HfRe (#221) | r²SCAN | shear modulus: 83 GPa | Young's modulus: 222 GPa
NaMo2O4 (#2) | r2SCAN+rVV10 | shear modulus: 43 GPa | Young's modulus: 112 GPa
LaNi2Be3 (#191) | r²SCAN | shear modulus: 41 GPa | Young's modulus: 109 GPa
Ni2Be3Si (#164) | GGA-PBE | shear modulus: 71 GPa | Young's modulus: 188 GPa
Pd2AgCd (#225) | r²SCAN | shear modulus: 25 GPa | Young's modulus: 72 GPa
K3Hg2In3O8 (#2) | r²SCAN | shear modulus: 27 GPa | Young's modulus: 70 GPa
TiSi4C5 (#156) | GGA-PBE | shear modulus: 127 GPa | Young's modulus: 314 GPa
Zr3Ta2Os2Ir3 (#71) | GGA-PBE | shear modulus: 72 GPa | Young's modulus: 195 GPa
Sr2CdGe (#225) | r²SCAN | shear modulus: 26 GPa | Young's modulus: 63 GPa
Pr3TiBi5 (#193) | r2SCAN+rVV10 | shear modulus: 30 GPa | Young's modulus: 78 GPa
BeB2C2 (#115) | GGA-PBE | shear modulus: 294 GPa | Young's modulus: 653 GPa
TiB2 (#141) | r²SCAN | shear modulus: 275.8 GPa | Young's modulus: 616 GPa [observed: TiB2 (P6/mmm): shear modulus 263 GPa, Young's modulus 560 GPa (298 K)]
HfVMo (#74) | r²SCAN | shear modulus: 53 GPa | Young's modulus: 144 GPa
LiYSb2 (#129), non-spin-polarized | r²SCAN | shear modulus: 35 GPa | Young's modulus: 86 GPa
Ba2Cr2V3O9 (#123) | GGA-PBE | shear modulus: 114.8 GPa | Young's modulus: 277 GPa
Ru2ZrSi (#225) | r2SCAN+rVV10 | shear modulus: 116 GPa | Young's modulus: 300 GPa